Calculated properties

Compound	Symmetry	System	Method	Largest atomic shift in the host crystal [angstrom]
monoclinic HfO<sub>2</sub>	P2<sub>1</sub>/c	neutral hafnium self-interstitial (Hf<sub>i</sub>), 24 atoms per supercell	DFT (PBEsol)	0.275
Mg2AlIn	P2/m	neutral Al interstitial, 32-atom cell	DFT (PBEsol)	0.827
SnGe<sub>7</sub>SSe<sub>7</sub>	Pm	neutral germanium self-interstitial (Ge<sub>i</sub>), 32 atoms per supercell	r²SCAN+rVV10	1.268
C15 HfZn2	Fd-3m	neutral O interstitial, 24-atom cell	DFT (r2SCAN)	0.347
calcite-type GaBO<sub>3</sub>	-	neutral hydrogen interstitial defect (H<sub>i</sub>), 40 atoms per supercell	DFT (r2SCAN)	0.154
GeSiO<sub>4</sub>	Pc	neutral hydrogen interstitial defect (H<sub>i</sub>), 24 atoms per supercell	DFT (PBE)	0.304
hcp Al	P63/mmc	neutral N interstitial, 36-atom cell	DFT (PBEsol)	0.169
Nb<sub>2</sub>Ta<sub>2</sub>C<sub>3</sub>	R3m	neutral tantalum self-interstitial (Ta<sub>i</sub>), 28 atoms per supercell	DFT (PBEsol)	2.183
SnSiGe<sub>2</sub>	R3m	neutral germanium self-interstitial (Ge<sub>i</sub>), 28 atoms per supercell	DFT (PBEsol)	1.567
alpha-Cr<sub>2</sub>O<sub>3</sub>	-	neutral hydrogen interstitial defect (H<sub>i</sub>), 40 atoms per supercell	DFT (PBEsol)	0.405
LuKS<sub>2</sub>	R-3m	neutral sulfur self-interstitial (S<sub>i</sub>), 28 atoms per supercell	DFT (PBE)	1.035
Pb<sub>3</sub>S<sub>2</sub>Se	P-3m1	neutral oxygen interstitial defect (O<sub>i</sub>), 36 atoms per supercell	DFT (PBEsol)	0.466
wurtzite InN	P63mc	neutral O interstitial, 36-atom cell	DFT (PBE)	0.552
W2MoSi6	C222	neutral H interstitial, 36-atom cell	DFT (PBE)	0.155
spinel CdIn2O4	Fd-3m	neutral H interstitial, 28-atom cell	DFT (PBE)	0.416
rock-salt NaF	-	neutral fluorine self-interstitial (F<sub>i</sub>), 32 atoms per supercell	DFT (PBEsol)	0.882